First-principles data

LaAu$_{2}$ [No. 74], (110) slab, 5.9 Å slab
functional: HSE06
calculated band gap: 0.00 eV

Mo$_{5}$Ru$_{8}$Co [No. 8], substitutional titanium impurity at the molybdenum site (next to 8 Mo and 4 Ru), 1 out of 15
functional: r2SCAN
N(E) within ~0.4 eV of E$_{F}$: 0.970 states/eV per atom

Y$_{7}$RuI$_{12}$ [No. 148], substitutional lutetium impurity at the yttrium site (6-fold site), 1 out of 14
functional: SevenNet-0 (machine-learned potential)
substitution energy E$_{sub}$: 0.37 eV

ZrPd2Cu, (100) film, about 8 Å thick ({110} on the underlying tetragonal axes), with Au for the outermost Cu
functional: PBEsol
workfunction: 4.39 eV

PtNi$_{3}$Cu$_{2}$Al$_{4}$ [No. 156], (11$\bar{2}$0) slab, 8.0 Å slab
functional: HISS
workfunction: 4.61 eV

CaPd$_{4}$Au$_{8}$ [No. 12], neutral oxygen interstitial, 26-atom host supercell
functional: r2SCAN
greatest distance moved by any host atom: 0.571 angstrom

HfZrTi$_{3}$N$_{5}$ [No. 160], neutral antisite titanium on the hafnium sublattice, 40-atom simulation cell, with respect to the elemental phases
functional: r2SCAN
ΔE$_{f}$: -0.16 eV

HgZnSTe [No. 3], substitutional antimony impurity at the tellurium site (next to 1 Hg and 3 Zn), Sb doping level: 16.7%
functional: rVV10
calculated widest band gap in the vicinity of the Fermi level: 0.412 eV
calculated occupied-unoccupied gap: 0.000 eV